First-principles data

Formula	Space group	Theory	Remark	Formation energy from the elements [eV atom⁻¹]	observed
Ti2HfMoC4	#12	optB88-vdW	doubtful: it includes the strain energy of another functional's geometry	-0.77	-
K2TaRuO6	#225	HSE06	not the ground state; doubtful: it includes the strain energy of another functional's geometry	-1.98	-
MnB2	#191	RPA@PBEsol	doubtful: it includes the strain energy of another functional's geometry	-0.28	formation enthalpy = -94.14 kJ/mol, or -0.3252 eV/atom (298 K)
Rh2CoGe	#139	PBEsol	-	-0.27	-
ScTaP2	P4/mmm	HSE06	doubtful: it includes the strain energy of another functional's geometry	-1.09	-
MnAu9Cu2	#123	OFR2	doubtful: it includes the strain energy of another functional's geometry	-0.03	-
Cs2CaCu2S4	#12	PBEsol	-	-0.99	-
Y4Sb3Te	#25	HSE06	doubtful: it includes the strain energy of another functional's geometry	-1.42	-
C6Al2Cl10N2S4	#2	LDA	doubtful: it includes the strain energy of another functional's geometry	-0.63	-
InNbP2O8	#12	PBEsol	-	-2.27	-
Pb3HgTe4	R-3m	PBEsol	-	-0.27	-
Ga8P7As	#42	r2SCAN	-	-0.51	-
Nb3Ta5	#123	r²SCAN-L	doubtful: it includes the strain energy of another functional's geometry	0.00	-
Ge2SnC2	#46	PET-MAD-S 1.6 (machine-learned potential)	-	0.71	-
SnGeSeTe	#160	MACE-MPA-0 (machine-learned potential)	-	-0.27	-
Hf4BN3	Pm-3m	AM05	-	-1.78	-